Computed values

Calculations on the (001) surface of alpha-PbO2 [Pbcn] (ending in O over Pb) with r2SCAN meta-GGA yield a specific surface energy of 1.1 J m-2.

With r2SCAN meta-GGA, we obtain for an ordered Cd0.25Zn0.75Se(100) slab [P-43m] (terminated by a half layer of Zn, with 2 Se beneath) a specific surface energy of 0.5 J m-2.